Simulation summary

According to MACE-MPA-0 (machine-learned potential), Li2Ni2CS (P4mm, no. 99) has a shear modulus (Hill average) of 28.91 GPa, a Young's modulus (Hill average) of 76.68 GPa, an elastic constant C11 of 206.0 GPa, an elastic constant C12 of 45.04 GPa, an elastic constant C13 of 27.15 GPa and an elastic constant C33 of 97.80 GPa.